First-principles data

Q: What does PBEsol ΔSCF on r2SCAN+rVV10 geometries give for a surface Pt atom (bonded to 9 Pt, and to Cl of the adsorbate; level with the adsorbate-free surface's top heavy atom; one of 6 alike) beside reacted Cl2 (split into 2 × Cl (on Pt)) on bare Pt(111) (coverage 0.94 per nm²) (remark: other products may be lower)?
A: The EB(Pt 4f7/2) (EF = 0, calibrated to one experimental line) is 70.93 eV and the platinum 4f7/2 core-electron binding energy shift (ΔCEBE) from the same level in the substrate is -0.13 eV.